{"compound": "Si(100)-(2×1), with one H on each dimer atom", "system": "reaction Si-H* + AlCl3 → Si-Cl* + AlHCl2 (ligand's swap with surface hydrogen), 1.18 nm² cell", "method": "HSE06-D3(BJ)//r2SCAN+rVV10 with a CCSD(T) cluster correction", "remark": "not checked against measurements", "E(TS) − E(adsorbed reactants) [eV]": 0.96, "energy of the transition state with respect to the infinitely separated reactants [eV]": 0.15, "Ea,rev (from adsorbed products) [eV]": 0.50, "overall barrier height including desorption, max(Ej − Ei) over all states i and later states j [eV]": 1.39}
{"compound": "otherwise H-covered Ge(001) with a (2×1) reconstruction", "system": "reaction SiH3Cl(g) → SiH3* + Cl* (dissociative adsorption; SiH3 goes to the Ge atom and Cl to the Sn atom) at the two atoms of one dimer (bare Ge and bare Sn), 2.56 nm² simulation cell", "method": "rev-vdW-DF2//r2SCAN+rVV10", "remark": "r2SCAN+rVV10 missed its lab check on barriers; a lower path may exist", "surface reaction barrier from the adsorbed reactant, E_act [eV]": 0.77, "TS energy vs. separated reactants [eV]": 0.33, "reverse activation barrier Ea(rev) [eV]": 1.44, "overall barrier height, largest energy difference between any state and a later, higher one [eV]": 0.77}
{"compound": "amorphous InGaZnO4 with 6.9×10¹⁴ OH/cm²", "system": "reaction O-SiH2Cl* + H2O → O-SiH2(OH)* + HCl (co-reactant's ligand exchange; following O-H* + SiH2Cl2 → O-SiH2Cl* + HCl; the grafted Si is bonded to one O of the surface), 1.16 nm² simulation cell", "method": "rev-vdW-DF2//r2SCAN+rVV10", "remark": "r2SCAN+rVV10 missed its lab check on barriers; one patch of a glass that a learned potential made; other bonds change too; the saddle covers only part of the step", "surface reaction barrier from the adsorbed reactant, E_act [eV]": 1.06, "TS energy vs. separated reactants [eV]": 0.38, "Eb,rev from an intermediate state [eV]": 0.92}
{"compound": "hydroxylated α-cristobalite SiO2(101) with 4.9 single silanols per nm²", "system": "etch step (*NH)3SiF + HF(g) + NH3(g) → (*NH)2SiF2 + *NH2 + NH3(g) (HF breaking the Si-N back bond, with NH3 as the proton's relay; NH in place of three of the site's O neighbours), in-plane supercell area: 1.63 nm2", "method": "ωB97M-V//r2SCAN+rVV10", "remark": "r2SCAN+rVV10 missed its lab check on barriers; a higher saddle may lie on the way; the saddle covers only a later part of the step; the saddle covers only part of the step", "forward activation barrier starting from the adsorbed reactant [eV]": 0.87, "ETS relative to the separated reactants [eV]": -0.51, "Ea,rev (from the adsorbed products) [eV]": 0.56, "highest overall barrier between any state and a later state, with the desorption step counted [eV]": 0.87}